crystal  symmetry  system  method  remark  result  experimental value
CuPt-ordered In<sub>0.5</sub>Ga<sub>0.5</sub>Sb  No. 160  -  r2SCAN  -  energy of formation -0.2 eV per atom  -
FeTeSe  No. 31  +2% biaxial strain parallel to (001), zero out-of-plane strain  PBE  -  mean in-plane stress, positive in tension 4.842 GPa  -
Cs<sub>2</sub>GeCl<sub>6</sub>  No. 225  -2.25% biaxial strain parallel to (001), zero out-of-plane strain  PET-MAD-S 1.6 (machine-learned potential)  -  energy relative to the unstrained cell 3.064 meV/atom; mean in-plane stress, positive in tension -0.738 GPa  -
TiSiO<sub>4</sub>  No. 166  P = 8 GPa  PBE  -  volume 19 Å³ per atom  -
Cu<sub>2</sub>Se  No. 224  -  PBEsol  doubtful  hole mass (harmonic mean over directions) 0.654 m_e  Cu2Se (phase not stated): hole mass = 0.5 m_e (300 K, approximate)
Y<sub>2</sub>ScGaN<sub>4</sub>  No. 8  cell parameters taken from Y<sub>2</sub>ScInN<sub>4</sub>  r2SCAN  doubtful: a control may not isolate what it is meant to, or may not be quite as described  mean electron mass 0.40 electron masses  -
In<sub>2</sub>GaAlSe<sub>6</sub>  No. 146  -  PBEsol  doubtful  density of states within about 0.2 eV of the Fermi level 0.015 states/eV per atom  -
Nb<sub>3</sub>Mn<sub>8</sub>Al  No. 156  (0001) biaxial strain, ε = -1%  PET-OMat-S (machine-learned potential)  -  energy relative to the unstrained cell 2.370 meV/atom; mean in-plane stress, positive in tension -2.997 GPa  -
Li<sub>2</sub>GeTeO<sub>6</sub>  No. 146  (11-20) biaxial strain, ε = -0.5%  PBE  -  volume 10 Å³ per atom  -
La2RuVO6  P4/mmm  -  LDA  doubtful  net moment 0.1 μB per atom  -
Pt<sub>2</sub>NiCu<sub>9</sub>  No. 123  [001]–[100] shear strain: +1.2%  PBEsol  doubtful  density of states within about 0.4 eV of the Fermi level 0.485 states/eV per atom; shear stress 1.089 GPa  -
YHF  No. 216  -  r2SCAN  -  density of states within about 0.2 eV of the Fermi level 0.388 states/eV per atom; mean Fermi velocity 4.596 10⁵ m/s  -
RbN<sub>2</sub>  No. 139  -  PBEsol+D3(BJ)  -  energy of formation -0.3 eV per atom  -
WMoSe4  -  sheet  r2SCAN  -  electron affinity 3.9 eV  -
Sc4O3S3  P2/m  at 8 GPa  r2SCAN  -  volume 15 Å³ per atom  -
BaSrTi<sub>2</sub>O<sub>6</sub>  No. 38  -  SevenNet-0 (machine-learned potential)  -  energy of formation -3.0 eV per atom  -